DFT results

surface-bound NO on the Si-terminated (112) plane of tetragonal-phase MoSi2, 1.24 nm² of surface per periodic cell; rev-vdW-DF2 (remark: not checked against measurements; the surface itself rearranges; at best metastable in rev-vdW-DF2); coverage-averaged adsorption energy at 6.5/nm², per adsorbate, negative when stable: -2.62 eV
a-InGaZnO4 model prepared by cooling at 3 K/ps, In atom (bonded to 6 O; 3.97 Å from the defect) at an O vacancy (charge 0; the missing O was bonded to 1 In, 1 Ga and 2 Zn; nearest metals Ga at 1.5 Å, Zn at 1.5 Å, In at 2.2 Å, Zn at 2.5 Å and Zn at 3.6 Å); HSE06 on r2SCAN geometries (remark: such values missed their lab check, which had only other elements; a learned potential made the glass); indium-115 quadrupolar coupling C_Q: -315 MHz
Zr(NMe2)4 adsorbed on amorphous SiO2 with 4.1 OH per nm², 0.69 intact molecules per nm²; RPBE-D3//r2SCAN+rVV10 (remark: the same calculation in r2SCAN+rVV10 missed its lab check; one small patch, and a learned potential made the glass; the surface is metastable, as it has a lower form; at best metastable, as a reacted form is lower in r2SCAN+rVV10); ΔE_ads (negative means binding): -0.69 eV
SiF adsorbate on NiSi2(111), Si-terminated; optB88-vdW//rev-vdW-DF2 (remark: the same calculation in rev-vdW-DF2 missed its lab check); formation energy relative to HF(g), SiH4(g) and H2(g): -1.04 eV
cubic In2O3, (Si_In–V_In) defect complex, energetically preferred configuration in each charge state; r2SCAN meta-GGA (remark: not checked against measurements); minimum eigenvalue of the elastic dipole tensor P(q = -2), electron chemical potential at the VBM (positive for a defect that expands the host): -10.5 eV; intermediate principal value of the elastic dipole tensor (positive = expansive) for charge state -2, Fermi level at the VBM: 0.0 eV; maximum eigenvalue of the elastic dipole tensor Pij for q = -2 and EF = E_VBM (positive = expansive): 10.8 eV
beta-Si3N4 (P63/m, no. 176), V_Si center, charge -2, on the N site with 3 Si at 1.73 Å, atom: N with 1 N at 1.52 Å and 2 Si at 1.72 to 1.77 Å, part of the defect; HSE06 ΔSCF on r2SCAN geometries (remark: such values missed their lab check); N 1s core-level binding energy shift relative to the average over N sites in the perfect crystal: 0.21 eV
OsSi (Pm-3m, no. 221), V_Os center; r2SCAN + dilute-defect thermodynamics with r2SCAN vibrations (remark: this method missed its lab check on diffusion in compounds; uses lower magnetic states in which it wasn't relaxed); log10 ceq (per lattice site) at 400 °C, stoichiometric composition: -6.5; log10 of the equilibrium defect concentration per lattice site at 400 °C with 0.2 at.% excess Os: -10.6; log10 of the equilibrium defect concentration per lattice site at 400 °C with 0.2 at.% excess Si: -2.4
w-Al0.75Sc0.25N with 6.25% Si and 2.08% compensating vacancies on the cation sublattice, zero external stress, random alloy modelled by one Al32Sc12Si3N48 SQS, no domain walls; HSE06 hybrid DFT (remark: not checked against measurements); C11: 326 GPa; C12: 144 GPa; C13: 119 GPa; C33: 240 GPa; C44: 102 GPa